Calculated properties

the reaction Rh(CH2CHCH2)3* → Rh(CH2CHCH2)2(CH2CHCH)* + H* on Rh(111) precovered with 5.1 O per nm², 1.57 nm² cell
functional: RPBE//rev-vdW-DF2
transition-state energy relative to that on the clean surface, both referenced to the gas phase: 0.24 eV

pristine Ru(0001), reaction Hf(NMe2)4 → C8H23HfN4* + H* (by C-H scission; Hf(NMe2)4 = tetrakis(dimethylamido)hafnium) at a full inhibitor layer of hexafluoroacetylacetone (enol) (bound by Hhfac → C5HO2F6* + ½ H2; 2.5 per nm²), 1.57 nm² cell
functional: r2SCAN+rVV10
remark: the inhibitors move aside, over an unknown barrier
r‡(C–H) for the reacting atoms: 1.55 angstrom
r‡(H–Ru) for the reacting atoms: 1.95 angstrom
r‡(C–Ru) for the reacting atoms: 2.79 angstrom

Si(110), with one H on each top Si atom, band of the antisymmetric Hf-Cl stretch of Cl bonded to Hf (2 modes per cell) at the reacting site after the step Si-H* + HfCl4 → Si-HfCl3* + HCl, 1.3 nm² cell
functional: rev-vdW-DF2
remark: the product may have lower forms
harmonic freq. (intensity-weighted avg.): 384 cm^-1

In2O3 with an amorphous structure, In atom (bonded to 5 O; 3.71 Å from the defect) at an O vacancy (charge +2; the missing O was bonded to 3 In; nearest metals In at 2.5 Å, In at 2.7 Å, In at 2.8 Å, In at 2.9 Å and In at 3.6 Å)
functional: LAK on r2SCAN geometries
remark: such values missed their lab check, which had only other elements; a learned potential made the glass
indium-115 quadrupolar coupling C_Q: 226 MHz

clean Ge(100)-p(2×2) with buckled dimers, reaction HfCl3* → HfCl2* + Cl* (further dissociation; following HfCl4 → HfCl3* + Cl*; the grafted Hf is bonded to two Ge of the surface), 1.28 nm² cell
functional: transition-state theory on HSE06-D3(BJ)//r2SCAN+rVV10
remark: not checked against measurements
common logarithm of the reaction rate constant over the barrier (s⁻¹) at T = 100 °C: -10.4
common logarithm of the reaction rate constant over the barrier (s⁻¹) at T = 200 °C: -5.4
common logarithm of the reaction rate constant over the barrier (s⁻¹) at T = 300 °C: -2.2
common logarithm of the reaction rate constant over the barrier (s⁻¹) at T = 400 °C: 0.1

amorphous SiO2 with 4.1 OH per nm², carrying the product of O-H* + MoCp2H2 → O-MoH(C5H5)2* + H2, reaction MoH(C5H5)2* + H2 → MoH2(C5H5)* + CpH, 1.45 nm² cell
functional: r2SCAN+rVV10
remark: not checked against measurements; one patch of a glass that a learned potential made; the precursor's own reaction is doubtful; the slab has a lower form
reaction energy from the separated reactants to the separated products: 2.04 eV

Be-substituted rocksalt MgO (1 Be_Mg per 16-f.u. cell), (001) film at 0% biaxial strain, space group R3m
functional: r2SCAN+rVV10
remark: not checked against measurements
computed band gap: 5.59 eV

gaseous FeF2(CO)4, name: tetracarbonyldifluoroiron
functional: B2GP-PLYP-D3(BJ)//ωB97X-D3(BJ)
remark: a ground state's spin is unsure
ΔEel (quintet − singlet): 0.06 eV

AlSb [F-43m, no. 216], arsenic at the aluminum position (AsAl), neutral, 1e20 defects/cm³
functional: PBEsol (partly with r2SCAN force constants) + T-matrix and Boltzmann transport
remark: the same calculation in r2SCAN missed its lab check; from a small supercell, whose images affect the defect strongly
mean defect-induced phonon scattering rate at 0.5 THz: 0.39 ns⁻¹
mean defect-induced phonon scattering rate at 1 THz: 15 ns⁻¹
mean defect-induced phonon scattering rate at 1.5 THz: 120 ns⁻¹
mean defect-induced phonon scattering rate at 2 THz: 46 ns⁻¹
mean defect-induced phonon scattering rate at 3 THz: 16 ns⁻¹

aqueous [Zn(C4H5O6)(H2O)4]⁺, octahedral, singlet, ligand bound by 1 alcohol OH and 1 carboxyl O, protonated at alcohol O, carboxyl O and coordinated alcohol O; ligand, in any protonation state: L-tartrate
functional: ωB97M-V/SMD//B3LYP-D4 with no outer waters
WBI(Zn–O_carboxyl): 0.14
Wiberg bond order from Zn to the ligand's alcohol OH: 0.09
minimum Zn–water Wiberg bond order: 0.10
largest Zn–O(water) Wiberg bond index: 0.11

amorphous In-Ga-Zn oxide (In:Ga:Zn = 2:2:1), O atom (bonded to 2 In and 2 Ga at 1.88 to 2.36 Å), defect-free, quenched sample 6
functional: HSE06 on r2SCAN geometries
remark: such values missed their lab check; a learned potential made the glass
¹⁷O quadrupolar coupling constant C_Q: -4.09 MHz

polar orthorhombic (Pca21) Hf0.5Zr0.5O2 with Gd on 18.8% of the cation sites and compensating vacancies on 4.69% of the O sites, stress-free, one quasi-random Hf13Zr13Gd6O61 cell
functional: r2SCAN+rVV10
remark: the polar phase is strongly distorted; a more distorted form of the stress-free polar phase is lower
volumetric mass density: 8.096 g/cc
effective phonon frequency of the polar modes: 267 cm^-1